rhombohedral Sc₃CrO₆ (scandium chromium oxide) [R-3, #148] / r2SCAN / formation energy per atom: -3.52 eV per atom
KTlGeTe5 [I4/mcm] / r²SCAN+rVV10 / formation energy per atom: -0.39 eV per atom
Ca12Ti11Si(BO3)24 [P-1] / r2SCAN / formation energy per atom: -3.04 eV per atom
Ba16Al31BO64 [P1] / r2SCAN / formation energy per atom: -3.31 eV per atom
Yb3Al5O12 [Ia-3d] / r2SCAN / formation energy per atom: -3.42 eV per atom
KGaGe [P63/mmc] / r2SCAN / formation energy per atom: -0.29 eV per atom
Hf2Be17 [R-3m] / r2SCAN / formation energy per atom: -0.24 eV per atom
tetragonal Mo₄N₃ (molybdenum nitride) [I4/mmm, #139] / r2SCAN / formation energy per atom: -0.25 eV per atom
hexagonal Y₃AlN₂ (yttrium aluminum nitride) [P6₃/mmc, #194] / r2SCAN / formation energy per atom: -1.36 eV per atom
tetragonal intermetallic Nb₃Mo [P4/mmm, #123] / r2SCAN / formation energy per atom: -0.07 eV per atom
CrB-type LaGa [Cmcm, #63] / r2SCAN / formation energy per atom: -0.69 eV per atom
Gd3InSi [Cmmm] / r2SCAN / formation energy per atom: -0.63 eV per atom
rhombohedral LaCuO₃ / PBEsol / formation energy per atom: -2.08 eV per atom
LaPdSn [P-62m] / r2SCAN / formation energy per atom: -0.98 eV per atom
CaCuSF [P4/nmm] / r2SCAN / formation energy per atom: -2.29 eV per atom
Sr24PaV15O64 [R3m] / r2SCAN / formation energy per atom: -3.12 eV per atom